Q: What does r2SCAN give for tetragonal Mn7SnN2 (space group P4/mmm, #123)?
A: The formation energy is -0.32 eV atom⁻¹.

Task: estimate the derived from displacements and Berry phases for the dielectric response (r²SCAN) result for triclinic Li8TaO6 (space group P-1, #2).
Answer: lowest polar transverse optical phonon frequency ωTO 185 1/cm

Q: What does Eliashberg theory (on r²SCAN's linear response, with PBEsol's spin-orbit correction) give for hexagonal Hf3SiC2 (space group P63/mmc, #194)?
A: The Sommerfeld coefficient γ (r2SCAN, SOC-corrected where applicable) is 5.45 mJ/(mol K²), the anisotropic Eliashberg Tc (r2SCAN, with any spin-orbit correction) is 1.0 K, the electron-phonon coupling constant is 0.43, the Tc from the isotropic Eliashberg equations using r2SCAN with any SOC correction applied is 0.7 K, the intrinsic London penetration depth from r²SCAN, with any correction for spin-orbit coupling is 52 nm and the ξ0 (clean limit, r2SCAN + any SOC correction) is 949 nm.

Q: What does r2SCAN give for a (10-10)-oriented hexagonal PaPt2Al surface (space group P63/mmc, #194)?
A: The specific surface energy is 1.82 J/m2.